First-principles data

H diffusion along the (11-22)[1-100] symmetric tilt grain boundary in hcp Ru by PBEsol (remark: the same calculation in r2SCAN missed its lab check) -> Arrhenius activation energy for diffusion along [1-100], including any point-defect formation term 0.71 eV, Arrhenius activation energy for diffusion along [11-2-3], including any point-defect formation term 0.56 eV, activation energy in the easiest direction minus the bulk value -0.02 eV, activation enthalpy of s·δ·Dgb relative to volume diffusion, lowest-energy direction -0.15 eV
gaseous AsF4, name: arsenic tetrafluoride by B2GP-PLYP-D3(BJ)//ωB97X-D3(BJ) (remark: not checked against measurements) -> ionisation energy (vertical) 11.60 eV, adiabatic ionisation potential (AIP) 9.40 eV, electron affinity (vertical) 3.19 eV, EA_ad 4.40 eV, anion VDE 5.37 eV